Simulation summary

When a tantalum disilicide contact to silicon(001), with interfacial As is calculated with r²SCAN with HSE06 band edges (remark: this method failed its lab check), the n-type Schottky barrier is 0.54 eV and the p-type Schottky barrier is 0.58 eV.
We ran r²SCAN+rVV10 on nickel(111)/tungsten trioxide (−101) and found that its film–substrate separation is 1.33 Å.